CaPb3Se3S (No. 221) by G₀W₀@HSE06 with spin-orbit coupling → signed inversion gap at the G0W0 level (negative when bands are inverted) 0.39 eV, G₀W₀ margin of the topological class 0.39 eV
ScMo2C3 (No. 194) by r2SCAN → total magnetic moment per atom 0.00 μ_B/atom